Computed values

formula; space group; system; functional; remark; result
amorphous indium-gallium oxide (2:1 In:Ga); -; "Ga atom (with a share of the trapped electrons; neighbours O at 1.90, 1.90 and 1.91 Å; nearest metal In at 2.76 Å; 1.7 Å from the defect) at an O vacancy holding one H (charge -1; as H on metal; the missing O was bonded to 1 In and 2 Ga; nearest metals Ga at 1.7 Å, Ga at 1.9 Å, In at 1.9 Å, In at 3.2 Å and In at 3.3 Å)"; r2SCAN ΔSCF; "not checked against measurements; a learned potential made the glass; it may ionize in a larger cell; metals trap two of the electrons, and in HSE06 such forms are almost never as stable as charge +1; without the cell's charged background, about 0.2 eV higher per unit of positive charge"; Ga 2p BE shift vs. mean Ga BE of the defect-free film -0.56 eV
amorphous In-Ga oxide (In:Ga = 1:5); -; "Ga atom (with a share of the trapped electrons; neighbours O at 1.87, 1.91 and 1.91 Å; nearest metal In at 2.63 Å; 4.28 Å from the defect) at interstitial H (charge -1; as a hydroxyl; nearest metals Ga at 2.4 Å, In at 2.6 Å, Ga at 2.6 Å, Ga at 2.9 Å and In at 3.2 Å)"; LAK ΔSCF on r2SCAN geometries; "not checked against measurements; a learned potential made the glass; metals trap two of the electrons, and in HSE06 such forms are almost never as stable as charge +1; includes a lasting rearrangement of the glass; without the cell's charged background, about 0.2 eV higher per unit of positive charge"; Ga 2p BE shift vs. mean Ga BE of the defect-free film -0.55 eV
amorphous gallium-zinc oxide (2:1 Ga:Zn); -; "Ga atom (with a share of the trapped electrons; neighbours O at 1.85, 1.94 and 1.99 Å; nearest metal Ga at 2.38 Å; 2.45 Å from the defect) at interstitial H (charge -1; as a hydroxyl; nearest metals Ga at 2.4 Å, Zn at 2.5 Å, Ga at 2.7 Å, Zn at 2.8 Å and Ga at 2.9 Å)"; LAK ΔSCF on r2SCAN geometries; "not checked against measurements; a learned potential made the glass; metals trap two of the electrons; includes a lasting rearrangement of the glass; without the cell's charged background, about 0.2 eV higher per unit of positive charge"; Ga 2p BE shift vs. mean Ga BE of the defect-free film -0.35 eV
amorphous InGaZnO4 (a-InGaZnO4); -; "Ga atom (neighbours O at 1.83, 1.90 and 1.91 Å; H at 1.52 Å; nearest metal Zn at 2.85 Å; 1.52 Å from the defect) at an O vacancy holding one H (charge -1; as H on metal; the missing O was bonded to 1 In, 1 Ga and 1 Zn; nearest metals Zn at 1.7 Å, In at 1.9 Å, Ga at 2.3 Å, Ga at 2.6 Å and Ga at 3.1 Å)"; HSE06 ΔSCF on r2SCAN geometries; "not checked against measurements; a learned potential made the glass; it may ionize in a larger cell; metals trap two of the electrons, and in HSE06 such forms are almost never as stable as charge +1; without the cell's charged background, about 0.2 eV higher per unit of positive charge"; Ga 2p BE shift vs. mean Ga BE of the defect-free film -0.39 eV
amorphous oxide with a metal composition of In:Ga:Zn = 1:4:1; -; "Ga atom (with a share of the trapped electrons; neighbours O at 1.89, 1.94 and 1.95 Å; nearest metal Ga at 2.60 Å; 2.54 Å from the defect) at interstitial H (charge -1; as a hydroxyl; nearest metals Ga at 2.4 Å, Ga at 2.4 Å, Ga at 2.5 Å, In at 2.6 Å and Ga at 2.8 Å)"; r2SCAN ΔSCF; "not checked against measurements; a learned potential made the glass; metals trap two of the electrons, and in HSE06 such forms are almost never as stable as charge +1; includes a lasting rearrangement of the glass; without the cell's charged background, about 0.2 eV higher per unit of positive charge"; Ga 2p BE shift vs. mean Ga BE of the defect-free film -0.20 eV
wurtzite aluminum nitride; P63mc; Ti_{Al}–Ga_{Al}, charge +1, atom: Ga with 4 N at 1.93 to 1.99 Å, part of the defect; r2SCAN ΔSCF; such values missed their lab check, which had only other elements; "Ga 2p XPS chemical shift vs. Ga on the Al site (q = 0) 0.58 eV; initial-state component of the Ga 2p XPS chemical shift, referenced to gallium substituting for aluminum in the 0 charge state 0.61 eV; core-hole screening contribution to the Ga 2p binding-energy shift with respect to substitutional Ga_Al with charge 0 -0.03 eV"
α-gallium nitride; -; Ag_{i}, charge +1, atom: Ga with 4 N at 1.86 to 2.11 Å, 1 Ag at 2.29 Å and 3 Ga at 2.58 to 2.68 Å, part of the defect; HSE06 ΔSCF on r2SCAN geometries; such values missed their lab check, which had only other elements; change in gallium 2p binding energy from its perfect-crystal value 1.23 eV
amorphous oxide with a metal composition of In:Ga:Zn = 3:2:1; -; "metal with a share of the trapped electrons at interstitial H (charge -1; with two electrons trapped on metals)"; r2SCAN ΔSCF; "not checked against measurements; a learned potential made the glass; without the cell's charged background, about 0.2 eV higher per unit of positive charge; most sites may ionize in a larger cell; some sites aren't minima in HSE06; some sites include a lasting rearrangement of the glass; most sites are probably less stable than at charge +1"; "mean Ga 2p core-level binding-energy shift over 5 Ga sites (relative to the Ga mean in the defect-free film) -0.76 eV; minimum Ga 2p core-level binding-energy shift over 5 Ga sites (relative to the Ga mean in the defect-free film) -1.29 eV; Ga 2p core-level shift (CLS) from the mean Ga 2p BE of the defect-free film, maximum across the 5 sites that are Ga -0.42 eV"
amorphous Ga2O3 (a-Ga2O3); -; "Ga atom (with a share of the trapped electrons; neighbours O at 1.83, 1.92 and 1.96 Å; nearest metal Ga at 2.51 Å; 1.61 Å from the defect) at an O vacancy (charge 0; the missing O was bonded to 3 Ga; nearest metals Ga at 1.6 Å, Ga at 1.6 Å, Ga at 2.7 Å, Ga at 3.1 Å and Ga at 3.6 Å)"; HSE06 ΔSCF on r2SCAN geometries; "not checked against measurements; a learned potential made the glass"; Ga 2p BE shift vs. mean Ga BE of the defect-free film -0.89 eV
amorphous oxide with a metal composition of In:Ga:Zn = 2:1:1; -; "Ga atom (neighbours O at 1.88, 1.89, 1.99 and 2.23 Å; H at 1.64 Å; nearest metal Zn at 2.93 Å; 1.64 Å from the defect) at an O vacancy with one H 3.7 Å away (charge -1; as H on metal; the missing O was bonded to 1 In, 1 Ga and 1 Zn; the metals nearest to the vacant site are In at 2.2 Å, In at 2.6 Å, Ga at 3.3 Å, Zn at 3.6 Å and Ga at 3.8 Å)"; r2SCAN ΔSCF; "not checked against measurements; a learned potential made the glass; it may ionize in a larger cell; metals trap two of the electrons, and in HSE06 such forms are almost never as stable as charge +1; includes a lasting rearrangement of the glass; without the cell's charged background, about 0.2 eV higher per unit of positive charge"; Ga 2p BE shift vs. mean Ga BE of the defect-free film -0.45 eV
amorphous gallium-zinc oxide (5:1 Ga:Zn); -; "Ga atom (neighbours O at 1.84, 1.89 and 1.92 Å; H at 1.52 Å; nearest metal Zn at 2.87 Å; 1.52 Å from the defect) at an O vacancy holding two H (charge 0; as two H on metals; the missing O was bonded to 3 Ga; nearest metals Ga at 1.9 Å, Ga at 2.1 Å, Ga at 2.6 Å, Ga at 3.0 Å and Ga at 3.4 Å)"; LAK ΔSCF on r2SCAN geometries; "not checked against measurements; a learned potential made the glass"; Ga 2p BE shift vs. mean Ga BE of the defect-free film -0.22 eV
SiO2-on-GaN heterostructure with (1-100) substrate orientation; -; "Ga atom (bonded to 1 O at 1.87 Å and 3 N at 1.92 to 2.07 Å; 2.7 Å from the defect's centre; 1.6 Å into the GaN from the interface) at an N vacancy with added 2 H (charge +1; 0.3 Å into the amorphous SiO2 from the interface) in a stack"; HSE06 ΔSCF; "atoms' shifts narrowly missed their lab check; one small model of the interface; atoms move off their sites; a lower structure may be missing"; EB(Ga 2p) − ⟨EB⟩(Ga 2p inside defect-free GaN) 1.00 eV